DFT results

crystal	space group	method	−ε1/ε2 at 633 nm	R at 633 nm [%]	visible light transmission (VLT) at 10 nm film thickness [%]
1T-TiS2	P-3m1	r²SCAN	0.00	46	35